First-principles data

the neon–scandium neutral-atom pair in isolation (spin treatment: unrestricted, state: lowest found) was studied in scalar-relativistic r2SCAN, where its N↑ − N↓ at 0.125 Å separation equals 1, its N↑ − N↓ at 0.15 Å separation equals 1, its N↑ − N↓ at 0.2 Å separation equals 1, its N↑ − N↓ at 0.25 Å separation equals 1, its N↑ − N↓ at 0.3 Å separation equals 1 and its N↑ − N↓ at 0.35 Å separation equals 1.
Within CCSD(T)//ωB97X-D3(BJ), electron-impact ion-pair formation from gas-phase RuCl2(OH) yielding RuCl2⁺ and OH⁻ (remark: not checked against measurements; a ground state's spin is unsure) is found to have a 0 K thermochemical threshold energy of 10.46 eV.
Within r2SCAN + one-dimensional multiphonon theory with HSE06 coupling, hydrogen at an interstitial site neighboring hydrogen at an interstitial site in monoclinic HfO<sub>2</sub> [P2<sub>1</sub>/c] (μ<sub>tot</sub>(q = -1) = 1 μB, μ<sub>tot</sub>(q = -2) = 0 μB, q = -1 in a metastable atomic configuration) (remark: one charge is never the lowest (negative U); it has rearranged away from the named sites; the pair isn't bound at some charges; depends on where the coupling is taken; such values missed their lab check badly, and real capture can be far faster) is found to have a direct multiphonon electron capture cross-section at room temperature, charge state -1 of 3.7e-20 cm².
An O atom (bonded to 1 In, 1 Ga and 1 Zn; 3.42 Å from the defect) at an O vacancy (charge +2; the missing O was bonded to 1 Ga and 2 Zn; nearest metals Ga at 2.5 Å, Zn at 2.8 Å, Zn at 2.9 Å, In at 3.0 Å and Ga at 3.7 Å) in low-density amorphous structure of InGaZnO<sub>4</sub> at 4.75 grams per cubic centimetre was studied in r2SCAN (remark: not checked against measurements; a learned potential made the glass; without the cell's charged background, about 0.2 eV higher per unit of positive charge; with the core hole its sign may differ), where its O 1s binding energy shift in the initial-state approximation, relative to the O mean in the pristine film equals -0.42 eV and its initial-state chemical shift of the O 1s XPS binding energy from the same atom's defect-free value equals 0.06 eV.